Simulation summary

According to DFT-r2SCAN, Y10Ta4O25 [Pm] has an E_above_hull of 47 meV atom⁻¹, a cohesive energy of the solid of 7.34 eV/atom, a density of 6.57 g cm⁻³ and a formation energy with SOC of -3.644 eV/atom.
According to DFT-r2SCAN, RuAu5Zn6 [Cmmm] has a Bader partial charge averaged over Ru sites of -0.34 e, a Bader partial charge averaged over Au sites of -0.58 e and a Bader partial charge averaged over Zn sites of 0.54 e.
According to DFT-r2SCAN, Bi$_{3}$Pd$_{12}$Ti [P4/mmm, #123] has an average volume per atom of 17 Å^3/atom.
According to DFT-r2SCAN, NiNp3O10 [P-1] has a theoretical band gap of 1.2 eV.
At the r²SCAN+rVV10 level, PtSrBaGe [R3m, #160] shows a free-carrier plasma energy without interband screening of 2.43 eV, a minimum Drude plasma frequency over polarization directions of 0.61 eV, a ħω of the lowest plasmon of 9.54 eV, a −ε′/ε″ (633 nm) of 0.69, a total solar absorptance of an opaque surface of 48 % and a luminous transmittance of a 10 nm thick film of 59 %.
At the r²SCAN+rVV10 level, BiAgGeTe$_{3}$ [Imm2, #44] shows a DOS-weighted average of E − E$_{F}$ over occupied Ge 4s states of -7.57 eV, a number of electrons in occupied 4p states per Ge atom of 2.1, a number of electrons in occupied 5s states per Te atom of 1.8, a DOS-weighted average of E − E$_{F}$ over occupied Te 5s states of -11.34 eV, a number of electrons in occupied 5p states per Te atom of 4.4 and a DOS-weighted average of E − E$_{F}$ over occupied Te 5p states of -2.93 eV.
According to r²SCAN+U, WTaO$_{4}$ [Cmmm, #65] has a hole effective mass along [010] of 1.1 mₑ, an a-axis hole effective mass of 2.2 mₑ and a m$_{h}$* along c of 3.2 mₑ.
At the r²SCAN+rVV10 level, NaK$_{2}$HTe [P4/mmm, #123] shows a V$_{zz}$ at the K nucleus of -1.04 ×10²¹ V/m², a quadrupole asymmetry parameter for potassium of 0.09, a size of the K NMR quadrupolar coupling C$_{Q}$ of 1.51 MHz, a highest-frequency K NQR line of 0.758 MHz, a V$_{zz}$ at the Na nucleus of -0.94 ×10²¹ V/m² and a quadrupole asymmetry parameter for sodium of 0.00.